[GGA-PBEsol] Sr3Ti2O7 in the Ruddlesden-Popper structure with lanthanum on strontium sites and scandium on titanium sites (2 La and 2 Sc in 2 formula units), lowest arrangement found, stress-free, space group P-1, the ideal Ruddlesden-Popper cell's axes a ≤ b, single domain at 0 K and fixed strain (remark: the same calculation in r2SCAN+rVV10 missed its lab check): average static dielectric constant = 35.3, ε_a(0) = 40.7, b-axis static k value = 35.0, ε_c(0) = 30.3
[r2SCAN+rVV10 with HSE06 band edges + a hydrogenic model with r2SCAN's band mass] AlAs4In3 [P-43m, no. 215], Ge-on-Al substitution (Ge_Al), ordered alloy (remark: spin-orbit coupling matters here, and is left out; this method missed its lab check): transition level ε(+/0) measured from the VBM = 1.03 eV, transition level ε(+/0) measured down from the CBM = 0.00 eV
[r2SCAN+rVV10] low-k organosilicate glass (SiCOH) with a 1:3 CH3:Si ratio (Si30C10O55H30 supercell), reaction Si-O + H2O → Si-OH + H-O of one molecule with one Si-O bond, for one 1.62 Å Si–O bond chosen for its low-energy transition state, attacked Si coordinated by 4 O, leaving O by 2 Si, Si–O–Si angle 122° (remark: barely checked against measurements; the glass is a bond-switching model; probably about 0.2 eV too low, to judge by coupled cluster on molecules): saddle-point energy (isolated molecule + pristine glass taken as zero) = 0.51 eV, transition-state energy above the molecule's lowest state beside the bond = 0.93 eV
[r²SCAN] Rh [Fm-3m, no. 225], uniaxial strain ⊥ (111), zero transverse strain (remark: run without spin, though a magnetic state lies lower at the highest stress; past the first instability in r2SCAN): volume strain ε_V in tension at ε = 12% = 12.0 %, volume strain ε_V in tension at ε = 15% = 15.0 %, volume strain ε_V in tension at ε = 18% = 18.0 %, volume strain ε_V in tension at ε = 21% = 21.0 %, volume strain ε_V in tension at ε = 24% = 24.0 %, volume strain ε_V in tension at ε = 27% = 27.0 %
[HSE06+rVV10 on r2SCAN+rVV10 geometries] one Ag atom on suspended single-layer 1H-MoSe2 with two vertically aligned Se vacancies, one per face, as adsorbed, periodic sheet model with 79 atoms: energy of the highest occupied state referenced to the atom-side vacuum level = -5.15 eV, LUMO energy relative to the vacuum level on the atom's side = -3.98 eV
[ωB97M-V/SMD//B3LYP-D4] combined attack of HF(aq) and H3O⁺(aq) that cleaves the Si–N bond in silicon nitride modeled as the cluster Si(NHSiH3)(OH)2-NHSiH3, 3 more waters included explicitly, 1 mol dm⁻³ etchant with its components already associated, proceeds associatively (remark: this method missed its lab check): G(reactant complex) − G(separated reactants) at 25 °C = 5.9 kJ/mol, ΔG of TS1 for Si-F bond formation at 25 °C with respect to the separate reactants = 27.3 kJ/mol, ΔG of the first intermediate (adduct) vs. separated reactants at 25 °C = -21.5 kJ/mol, TS2 free energy referenced to the free reactants (H-transfer step, T = 25 °C) = -0.9 kJ/mol, free energy of intermediate 2 (an adduct) with respect to the isolated reactants at 25 °C = -48.2 kJ/mol, relative free energy of the product complex (PC) at 25 °C, with the sum of the isolated reactants set to zero = -67.9 kJ/mol
[GGA-PBEsol] perovskite-structured CaTiO3, film with -2% biaxial strain in the (111) plane, P21/c symmetry, pseudocubic frame with a ≤ b ≤ c, single-domain state at constant strain and 0 K (remark: the same calculation in r2SCAN+rVV10 missed its lab check; r2SCAN+rVV10 overestimates undoped CaTiO3's permittivity): average static dielectric constant = 227, static dielectric constant ε_s normal to the film plane = 263, ε_a(0) = 128, b-axis static k value = 277, ε_c(0) = 277
[r2SCAN+rVV10] hydrogenated amorphous silicon carbonitride (SiCN:H) with 39% H (modelled as Si36N22C28H54), reaction Si-C + H2S → Si-SH + H-C of one molecule with one Si-C bond, at one 1.89 Å bond picked for a low transition state and for a low product, with the attacked Si bonded to 1 H, 1 N and 2 C, and the leaving C to 1 H and 3 Si at angles of 90°, 110° and 146° to the bond (remark: this method missed its lab check on reaction energies; the glass is a bond-switching model): Δ_rG at 25 °C and gas partial pressures of 1 bar each = -1.10 eV, Δ_rG at 400 °C and gas partial pressures of 1 bar each = -0.50 eV, Δ_rG at 900 °C and gas partial pressures of 1 bar each = 0.26 eV
[transition-state theory on r2SCAN+rVV10] pristine (100) surface of TiN, reaction [C4H9O3P]H* + MoCl5 → [C4H9O3P]MoCl4* + HCl at a full inhibitor layer of butylphosphonic acid (bound by BuPO3H2 → PC4H10O3* + ½ H2; 5.6 per nm²), lateral cell area 1.78 nm², under 10 Pa of gas (remark: not checked against measurements; from a constrained structure, not a true saddle; the adsorbed precursor is ionized, so this holds only at about one per cell; the final products' energy is unknown; with estimated vibrations): log10 of the net rate per site in s⁻¹ at 250 °C, ignoring competing reactions = -49.1, log10 of the net rate per site in s⁻¹ at 400 °C, ignoring competing reactions = -38.7, log10 of the net rate per site in s⁻¹ at 550 °C, ignoring competing reactions = -32.0
[ωB97X-D3(BJ)] the product complex of the gas-phase ligand exchange RuF5 + BH3 → RuHF4 + BH2F, quartet: length of the Ru–F bond that is cleaved in the reaction = 3.36 angstrom, Ru-F Mayer bond order (bond broken by the reaction) = 0.00, length of the B–H bond that is cleaved in the reaction = 3.13 angstrom, B-H Mayer bond order (bond broken by the reaction) = 0.00, Ru-H bond distance (bond that forms during the reaction) = 1.55 angstrom, Mayer bond order of the Ru–H bond formed in the reaction = 0.91
[HSE06-D3(BJ) on r2SCAN+rVV10 geometries] one HCl molecule on free-standing pristine hexagonal bilayer SiO2, at the transition state for passing through: calculated electronic bandgap at the Gamma point (periodic sheet, 84 atoms) = 6.89 eV
[r2SCAN+rVV10] amorphous Al2O3 surface with an OH density of 7.2 nm⁻², reaction CF3C2H4SH → C3H4F3S* + H* (by S-H scission), surface cell area 1.11 nm² (remark: one patch of a glass that a learned potential made; the slab has a lower form): d_H-O (new bond, product state) = 0.97 angstrom, d_S-Al (new bond, product state) = 2.22 angstrom
[scalar-relativistic r2SCAN] neutral K atom interacting with a neutral Y atom in vacuum, lowest-energy electronic state found: E_HOMO at R = 1.2 Å = -3.33 eV, E_HOMO at R = 1.3 Å = -2.70 eV, E_HOMO at R = 1.4 Å = -2.78 eV, E_HOMO at R = 1.5 Å = -2.66 eV, E_HOMO at R = 1.6 Å = -2.59 eV, E_HOMO at R = 1.8 Å = -2.50 eV
[RPBE//rev-vdW-DF2] decomposition of adsorbed CH3CH(C)NC(CH3)O to adsorbed CH3C(O)N and adsorbed CH3CHC on the Co(0001) surface (remark: not checked against measurements): surface reaction energy ΔE, each adsorbate in its own cell = -0.33 eV
[harmonic transition-state theory on optB88-vdW//rev-vdW-DF2] decomposition of surface-bound SiHF3 to SiF3* and H* on Ru/Si-terminated CsCl-type RuSi (110) (remark: the same calculation in rev-vdW-DF2 missed its lab check on barriers; the path may rise further; it probably has a faster way to split; only an estimate, as no saddle converged): common logarithm of the rate constant of the back reaction in s⁻¹ per site, at 300 °C and unit coverages = 4.5, log10 of the reactive uptake coefficient per gas-surface collision at T = 300 °C = -1.3
[ωB97M-V/SMD//B3LYP-D4] first transition state in the aqueous cleavage of the Zr-O bond of Zr(OH)3-OSi(OH)3 (a cluster model of a silicate of Zr) by HF, 3 further explicit waters, etchant at 1 mol/L, a path on which the metal first binds the new group; at this point: Zr-F forms: Zr-O WBO (bond to leaving group) = 0.69, q_IAO(central Zr) = 1.75 e, charge of the departing O atom in the intrinsic atomic orbital basis = -0.98 e, Wiberg bond index of the forming Zr–F bond = 0.09